Simulation summary

At the r2SCAN meta-GGA level, Ca2BeN2 (space group I4/mmm) shows a volume of 14.4 Å3/atom.